Computed values

Crystal  Space group  System  Functional  Remark  Effective phonon energy ħΩ in charge state +1, along the +1/0 configuration coordinate [meV]  Structural relaxation energy of the q = 0 state from the atomic positions of the q = +1 state [eV]  SHR in charge state 0, from the geometry of charge state +1  Effective phonon energy ħΩ in charge state 0, along the +1/0 configuration coordinate [meV]  Emission FWHM at 0 K for electron capture in charge state +1 [eV]
α-quartz SiO2  P3221  interstitial F next to interstitial H, net spin 1 μB at charge +1 and 0 μB at charge 0, in a metastable form at charge 0  HISS  such values missed their lab check  50  2.16  34  58  0.88